DFT results

## gaseous ZrCpCl2⁻, triplet, anion of: dichloro(cyclopentadienyl)zirconium
ωB97X-D3(BJ) results
remark: a ground state's spin is unsure
largest Cl–Zr–Cp(centroid) angle: 129 °